Formula	Symmetry	System	Functional	Remark	Surface energy σ [J/m²]
O4RuW	#65	(1 0 0) face, 10.2 Å film	PW91	doubtful: it includes the strain energy of another functional's geometry	1.51
wurtzite AlP	P63mc	(10-10) surface, 10.0 Å film	r²SCAN	-	0.92
HfCoIrSi2	Cmme	(110) surface, 7.1 Å film	GGA-PBEsol	-	2.27
rock-salt InN	Fm-3m	(110) surface, 8.2 Å film	GGA-PBEsol	-	1.71
CoFe	#13	(0 0 1) face, 3.4 Å film	PET-OMat-S (machine-learned potential)	-	2.50
IrNi	#123	(1 1 0) face, 7.5 Å film	GGA-PBE	-	2.56
thortveitite-type indium pyrosilicate	-	(1 1 0) face, 5.2 Å film	PBE+D3(BJ)	doubtful: it includes the strain energy of another functional's geometry	1.06
PtSn4	#68	(0 0 1) face, 6.5 Å film	WC	doubtful: it includes the strain energy of another functional's geometry	0.82
rutile germanium(IV) oxide	-	(0 0 1) face, 4.4 Å film	rigid-ion Morse (force field)	-	2.82
TaNbC2	P4/mmm	(110) surface, 6.7 Å film	optB88-vdW	doubtful: it includes the strain energy of another functional's geometry	1.84
Fe2GeSi	#4	(0 0 1) face, 13.8 Å film	SevenNet-0 (machine-learned potential)	-	1.63
MnB2 (manganese diboride)	#191	(11-20) face, 7.5 Å film	GGA-PBE	not the ground state	2.25
FeSe (iron monoselenide)	#194	(11-20) face, 7.4 Å film	MACE-MPA-0 (machine-learned potential)	-	0.19
cubic cadmium(II) selenide	#216	(1 1 0) face, 13.2 Å film	PET-MAD-S 1.6 (machine-learned potential)	-	0.37
In2SSe	#31	(1 0 0) face, 4.0 Å film	MACE-MPA-0+D3(BJ) (machine-learned potential)	-	0.28
ZrTiO4 (zirconium titanate)	#119	(1 0 0) face, 5.8 Å film	GGA-PBE	doubtful: it includes the strain energy of another functional's geometry	0.74